Measurements on LiZnSb (GaGeLi type, P63mc) find a density of 5.222 g/cm³. r2SCAN predicts that half-Heusler lithium zinc antimonide has a density of 5.05 g/cm^3 and an atomization energy per atom of 2.31 eV per atom.

r2SCAN predicts that CaMg2N2 (calcium magnesium nitride) [P-3m1, trigonal] (temperature: 300, carriers: holes, doping: 19) has an electronic dielectric constant supplied to AMSET of 5.2, a static permittivity entered in the AMSET transport calculation of 15.7, an effective polar-optical-phonon (POP) energy of 61 meV and a longitudinal modulus M passed to AMSET of 220 GPa.

r2SCAN gives BaSiO3 [Cmc21] (remark: without LO-TO splitting) a highest phonon wavenumber at q = 0 (without LO–TO splitting) of 1002 1/cm.

r2SCAN predicts that Ba3ZrO5 [Pmm2, orthorhombic] has a cell volume per atom of 18 Å³ per atom.

r2SCAN+rVV10 predicts that ScAl2N3 [R3m, rhombohedral] has a net magnetization of 0.0 μB/atom.

r2SCAN predicts that Cs3Sn2Br7 [I4/mmm, tetragonal] has a clamped-ion dielectric permittivity ε(∞) of 5.06.

r2SCAN gives Ba2LuIrO6 [Fm-3m, cubic] a photon-energy span of the optically clear window above the lowest-lying plasmon mode of 1.13 eV, a spectral width of the hyperbolic region of 0.00 eV, a CIELAB chroma C*ab of 10, a CIE 1976 lightness (L*) of 54, an a* (redness/greenness) of -10 and a CIE 1976 colour parameter b* of -2.

r2SCAN+rVV10 predicts that Na4In2H [Cmmm] has a lowest of the three principal plasma energies of 3.72 eV, a solar absorption efficiency of a flat surface of 52 %, a plasmonic figure of merit −ε′/ε″ at 633 nm of 0.00, a reflectivity at 633 nm of 33 %, a visible light transmittance of a film 10 nm thick of 37 % and a reflectivity difference ΔR between polarisations at λ = 633 nm of 45 points.

r2SCAN gives LiGdReH6 [R3m, rhombohedral] (remark: the magnetic order is undecided) a net magnetization of 0.9 μB/atom.

r2SCAN gives Th2N2Se [P-3m1, trigonal] a bulk modulus of 123 GPa.

r2SCAN+rVV10 gives K2SiTe3 [C2/m, monoclinic] a formation enthalpy of -0.8 eV per atom.

r2SCAN predicts that V14RuAs [Pm-3m, cubic] has a density of 6.97 g/cm^3, an energy above the convex hull of competing phases of 48 meV/atom, an atomization energy per atom of 4.84 eV per atom and a D(EF) of 1.12 per eV per atom.